| crystal | symmetry | method | D(E) averaged from about 0.4 eV below to about 0.4 eV above EF [states/eV per atom] |
|---|---|---|---|
| HfWN2 | P-6m2 | BEEF-vdW | 0.426 |
| orthorhombic Zr2S | Cmcm | LDA | 0.611 |
| tetragonal SnZr2 | P4/nmm | r2SCAN+D3(BJ)-ATM+SOC | 0.763 |
| trigonal PbSi5C4Ge2 | P3m1 | MS1 | 0.125 |